With transition-state theory on HSE06-D3(BJ)//r²SCAN+rVV10, we obtain for the reaction [C4H12NSi]* + Ru(acac)2(CO)2 → [C4H12NSi]Ru(acac)2(CO)* + CO (Ru(acac)2(CO)2 = bis(acetylacetonato)dicarbonylruthenium) at a full inhibitor layer of bis(dimethylamino)dimethylsilane (bound by SiMe2(NMe2)2 + H* → SiC4H12N* + C2H7N; 0.7 per nm²) on amorphous SiO2 with a methylated surface, used as a model of SiOCH, having 2.8 Si-CH3 and 1.4 OH per square nanometer (A = 1.45 nm², P = 10 Pa) (remark: not checked against measurements; one patch of a glass that a learned potential made; the slab may have a lower form; with estimated vibrations) a log10 of net reaction events per site per second at 150 °C, disregarding competing reactions of -21.0, a log10 of net reaction events per site per second at 250 °C, disregarding competing reactions of -17.6 and a log10 of net reaction events per site per second at 350 °C, disregarding competing reactions of -15.3.
Calculations on the reaction [CHO2]* + Ru(EtCp)2 → EtCp* + [CHO2]Ru(EtCp) (Ru(EtCp)2 = bis(ethylcyclopentadienyl)ruthenium) at a full inhibitor layer of HCOOH (bound by HCOOH + NH2* → CHO2* + NH3; 4.3 per nm²) on amorphous Si3N4 with 4.3 NH2 and 4.3 NH per nm² (1.16 nm² cell, gas at 10 Pa) with transition-state theory on HSE06-D3(BJ)//r²SCAN+rVV10 (remark: not checked against measurements; a higher saddle may lie on the way; from a constrained structure, not a true saddle; its edge-sharing tetrahedra may be unusually reactive; one patch of a glass that a learned potential made; the slab has a lower form; with estimated vibrations) yield a log10 of net reaction events per site per second at 150 °C, disregarding competing reactions of -41.8, a log10 of net reaction events per site per second at 250 °C, disregarding competing reactions of -34.1 and a log10 of net reaction events per site per second at 350 °C, disregarding competing reactions of -28.8.
With transition-state theory on r²SCAN+rVV10, we obtain for the reaction [C2H3O2]* + Ru(tmm)(CO)3 → [C2H3O2]Ru(tmm)(CO)2* + CO (Ru(tmm)(CO)3 = tricarbonyl(trimethylenemethane)ruthenium) at a full inhibitor layer of acetic acid (bound by AcOH → C2H3O2* + ½ H2; 7.4 per nm²), less one molecule per cell, on bare W(110) (1.48 nm² cell, gas at 10 Pa) (remark: not checked against measurements; a lower path may exist; an unconfirmed saddle; with estimated vibrations) a log10 of net reaction events per site per second at 150 °C, disregarding competing reactions of -26.1, a log10 of net reaction events per site per second at 250 °C, disregarding competing reactions of -21.8 and a log10 of net reaction events per site per second at 350 °C, disregarding competing reactions of -18.8.
With transition-state theory on optB88-vdW//r²SCAN+rVV10, we obtain for the reaction Ru(CO)3(tmm·H)* + H2 → RuH(CO)3* + tmm·H2 on amorphous Al2O3 with 7.2 OH per nm², carrying the product of O-H* + Ru(tmm)(CO)3 → O-Ru(CO)3(tmm·H)* (1.11 nm² cell, gas at 10 Pa) (remark: not checked against measurements; one patch of a glass that a learned potential made; the precursor's own reaction is doubtful; the slab has a lower form) a log10 of net reaction events per site per second at 150 °C, disregarding competing reactions of -12.5, a log10 of net reaction events per site per second at 250 °C, disregarding competing reactions of -9.5, a log10 of net reaction events per site per second at 350 °C, disregarding competing reactions of -7.4 and a log10 of net reaction events per site per second at 450 °C, disregarding competing reactions of -6.0.
Calculations on the reaction APTES → C9H22NO3Si* + H* (by N-H scission; APTES = (3-aminopropyl)triethoxysilane) on amorphous HfO2 with 6.7 OH/nm² (A = 1.19 nm², P = 10 Pa) with transition-state theory on optB88-vdW//r²SCAN+rVV10 (remark: r2SCAN+rVV10 missed its lab check on sticking probabilities; a by-product's leaving isn't counted; a higher saddle may lie on the way; an unconfirmed saddle; one patch of a glass that a learned potential made; the product can fall back, so it assumes a further step that takes 1 s; with estimated vibrations) yield a log10 of net reaction events per site per second at 150 °C, disregarding competing reactions of -10.9, a log10 of net reaction events per site per second at 250 °C, disregarding competing reactions of -8.8, a log10 of net reaction events per site per second at 350 °C, disregarding competing reactions of -8.1 and a log10 of net reaction events per site per second at 450 °C, disregarding competing reactions of -9.3.
Calculations on the reaction [C5H5N]* + Ru(chd)(CO)3 → [C5H5N]Ru(chd)(CO)2* + CO (Ru(chd)(CO)3 = tricarbonyl(1,3-cyclohexadiene)ruthenium) at a full inhibitor layer of pyridine (bound by pyridine → pyridine*; 2.5 per nm²) on bare Ru(0001) (1.57 nm² cell, gas at 10 Pa) with transition-state theory on rev-vdW-DF2//r²SCAN+rVV10 (remark: not checked against measurements; with estimated vibrations) yield a log10 of net reaction events per site per second at 150 °C, disregarding competing reactions of -17.1, a log10 of net reaction events per site per second at 250 °C, disregarding competing reactions of -14.6 and a log10 of net reaction events per site per second at 350 °C, disregarding competing reactions of -12.8.